Simulation summary

Crystal & Space group & Case & Theory & Remark & E$_{surf}$ [J/m^2] \\
\hline
In$_3$P$_2$As & #31 & (1 0 0) slab, film thickness 6.3 Å & GGA-PBEsol & - & 0.67 \\
Cs$_2$TaBr$_2$I$_4$ & C2/m & (110) surface plane, d$_{slab}$ = 12.9 Å & SevenNet-l3i5 (machine-learned potential) & - & 0.01 \\
α-gallium oxide & #167 & (11$\bar{2}$0) slab, film thickness 5.0 Å & HISS & doubtful: it includes the strain energy of another functional's geometry & 1.61 \\
NaMoF6 & Fm-3m & (001) surface, 8.3 Å film & r2SCAN meta-GGA & - & 0.01 \\
Mo$_{10}$Ta & #12 & (1 1 0) slab, film thickness 12.4 Å & HSE06 hybrid DFT & doubtful: it includes the strain energy of another functional's geometry & 3.50 \\
Sr3SeTe2 & Immm & (001) surface, 20.6 Å film & mBEEF & doubtful: it includes the strain energy of another functional's geometry & 0.57 \\
Ni$_2$PdPt$_2$Fe$_5$ & #123 & (1 1 0) slab, film thickness 7.4 Å & GGA-PBEsol & - & 2.44 \\
Sc4Co2Cu & R-3m & (0001) surface, 7.0 Å film & GGA-PBEsol & - & 1.15 \\